With PET-OMat-S+D3(BJ) (machine-learned potential), we obtain for Zn6TeS5 (space group P31m) a ΔE_f of -0.77 eV per atom.